DFT results

At the PBEsol level, the Ti-Co-Cu-Rh compound Ti<sub>2</sub>Co<sub>4</sub>CuRh in P4/mmm, tetragonal (pressurized to 5 GPa) shows a ΔV/V<sub>0</sub> of -2.104 %.
At the r2SCAN level, gold copper silicide (Au<sub>3</sub>Cu<sub>4</sub>Si) in P4/mmm, tetragonal (pressurized to 6 GPa) shows a ΔV/V<sub>0</sub> of -3.496 %.
According to HSE06, Ba<sub>3</sub>SiS<sub>4</sub>O in R3m, rhombohedral (pressurized to 1.5 GPa) has a ΔV/V<sub>0</sub> of -3.425 %.
According to PBEsol, chromium molybdenum nitride (CrMoN<sub>2</sub>) in P4/mmm, tetragonal (pressurized to 3 GPa) has a ΔV/V<sub>0</sub> of -0.948 %.
At the r2SCAN level, CoNi<sub>3</sub>SiGe in P3m1, trigonal (pressurized to 6 GPa) shows a ΔV/V<sub>0</sub> of -2.574 %.
At the PBEsol level, CaMnAsH in P4/nmm (at 5 GPa) shows a ΔV/V<sub>0</sub> of -6.220 %.
At the HSE06 level, aluminum silicide (Al<sub>6</sub>Si<sub>5</sub>) in R-3c, rhombohedral (pressurized to 10 GPa) shows a ΔV/V<sub>0</sub> of -9.369 %.
At the r2SCAN level, NaH<sub>6</sub>PO<sub>6</sub> in P2<sub>1</sub>2<sub>1</sub>2<sub>1</sub>, orthorhombic (pressurized to 5 GPa) shows a ΔV/V<sub>0</sub> of -13.67 %.
According to r2SCAN+D3(BJ), C<sub>32</sub>H<sub>16</sub>O<sub>6</sub> in P2<sub>1</sub>/c, monoclinic (pressurized to 1 GPa) (remark: doubtful: two programs disagree under rVV10) has a ΔV/V<sub>0</sub> of -6.045 %.
According to r2SCAN, ordered Ti<sub>0.5</sub>Hf<sub>0.5</sub>N in R-3m, rhombohedral (pressurized to 6 GPa) has a ΔV/V<sub>0</sub> of -2.051 %.
At the r2SCAN level, zirconium platinum germanide (ZrPtGe<sub>2</sub>) in P4/nmm, tetragonal (pressurized to 2 GPa) shows a ΔV/V<sub>0</sub> of -1.412 %.
According to HSE06+D3, C3H12GaN in R3m (at 6 GPa) has a ΔV/V<sub>0</sub> of -24.08 %.
According to HSE06+D3, molybdenum selenide (MoSe<sub>2</sub>) in P-6m2, hexagonal (pressurized to 2 GPa) has a ΔV/V<sub>0</sub> of -4.601 %.
At the HSE06 level, MgGeAs<sub>2</sub> in I-42d, tetragonal (pressurized to 2 GPa) shows a ΔV/V<sub>0</sub> of -3.050 %.
According to HSE06, yttrium scandium oxide (Y<sub>3</sub>ScO<sub>6</sub>) in R-3, rhombohedral (pressurized to 4 GPa) has a ΔV/V<sub>0</sub> of -2.400 %.
At the r2SCAN level, scandium yttrium gallium nitride (Sc<sub>3</sub>Y<sub>2</sub>Ga<sub>2</sub>N<sub>7</sub>) in R3m, rhombohedral (pressurized to 12 GPa) shows a ΔV/V<sub>0</sub> of -5.251 %.
According to HSE06, Ga<sub>6</sub>AlP<sub>6</sub>As in R3m, rhombohedral (pressurized to 3 GPa) has a ΔV/V<sub>0</sub> of -3.075 %.
According to r2SCAN+rVV10, C<sub>5</sub>H<sub>12</sub>Cl<sub>2</sub>N<sub>2</sub>Pd in P2<sub>1</sub>2<sub>1</sub>2<sub>1</sub>, orthorhombic (pressurized to 4.5 GPa) has a ΔV/V<sub>0</sub> of -15.20 %.
At the HSE06 level, magnesium cadmium mercury selenide (Mg<sub>3</sub>Cd<sub>2</sub>HgSe<sub>6</sub>) in P3m1, trigonal (pressurized to 2 GPa) shows a ΔV/V<sub>0</sub> of -3.659 %.
According to r2SCAN+rVV10, C<sub>15</sub>Bi<sub>2</sub>O<sub>15</sub>W<sub>3</sub> in P-1, triclinic (pressurized to 2 GPa) (remark: doubtful: two programs disagree under rVV10) has a ΔV/V<sub>0</sub> of -10.48 %.
According to HSE06, Pb<sub>2</sub>Mg<sub>2</sub>SSe<sub>3</sub> in P4mm, tetragonal (pressurized to 6 GPa) has a ΔV/V<sub>0</sub> of -9.051 %.
According to HSE06, In<sub>3</sub>Y<sub>4</sub>BN<sub>8</sub> in P3m1, trigonal (pressurized to 10 GPa) has a ΔV/V<sub>0</sub> of -6.531 %.
At the r2SCAN level, indium silver cobalt antimonide (In<sub>3</sub>Ag<sub>2</sub>Co<sub>2</sub>Sb<sub>3</sub>) in P3m1, trigonal (pressurized to 2 GPa) shows a ΔV/V<sub>0</sub> of -2.469 %.
At the r2SCAN level, strontium magnesium iridium silicide (SrMg<sub>2</sub>Ir<sub>4</sub>Si<sub>4</sub>) in I-42m, tetragonal (pressurized to 2.5 GPa) shows a ΔV/V<sub>0</sub> of -1.612 %.